Within AM05, La2Pd4GaAl3 (space group P-4m2) is found to have an E_f of -0.8 eV atom⁻¹. Experimentally, TiNi3 (P63/mmc) has a formation enthalpy of -140.16 kJ/mol (298 K). Within GGA-PBEsol, gamma′-TiNi3 is found to have an E_f of -0.5 eV atom⁻¹. In4Al3P6Sb (space group R3m) was studied in SOGGA, where its E_f equals -0.2 eV atom⁻¹. Si2GeC3 (space group Cm) (36% unlike-species pairs, Cm ordering) was studied in r²SCAN, where its E_f equals -0.1 eV atom⁻¹.